Simulation summary

crystal, symmetry, system, functional, remark, result
HfCuAl, P-6m2, -, DFT-r2SCAN, -, energy of formation -0.38 eV per atom
Cu4AlSn, F-43m, -, PET-MAD-S 1.6 (machine-learned potential), -, longitudinal speed of sound in a polycrystal 4.592 km/s; transverse speed of sound in a polycrystal 2.290 km/s; elastic Debye temperature 317.9 K
Pb4SnS4Se, R-3m, -, PET-MAD-S 1.6 (machine-learned potential), -, volume 26.9 Å³ per atom
CsCa2TaO5, Immm, -, DFT (LDA), -, mean electron mass 0.88 electron masses
Ba2IrO4, I4/mmm, under uniaxial strain of -1% in the [110] direction, DFT-r2SCAN, -, volume 15.3 Å³ per atom
Ti4Ni4In2BiSb, I-4, -, DFT-HSE06, -, lattice constant a 5.913 Å; lattice constant c 11.85 Å; density 7.908 g/cm³; mean distance to the nearest neighbour 2.537 Å; shortest distance from Ti to its first shell of neighbours 2.511 Å; longest distance from Ti to its first shell of neighbours 3.032 Å
Sc2Ti2BiSb, I4mm, -, DFT-r2SCAN, without LO-TO splitting, top optical phonon 258 cm⁻¹
YAl, Cmcm, -, PET-OMat-S (machine-learned potential), without LO-TO splitting, top optical phonon 321 cm⁻¹
In3BiTa4O16, P1, -, DFT-PBEsol, doubtful: the cell and its end members may not have kept one structure, energy of mixing from BiTaO4 and InTaO4 in the P-1 structure 14.23 meV/atom
NaSr2LaSe4, P2/m, -0.5% biaxial strain in the (001) plane, MS1, -, volume 29.7 Å³ per atom
Pt4AuCuSn2, Amm2, -, DFT-r2SCAN, -, energy of formation -0.25 eV per atom
Sb2O2Se, I4/mmm, -, DFT-PBEsol, -, shear modulus (Hill average) 22.26 GPa; Young's modulus (Hill average) 61.94 GPa; elastic constant C11 178.1 GPa; elastic constant C12 94.55 GPa; elastic constant C13 49.78 GPa; elastic constant C33 134.5 GPa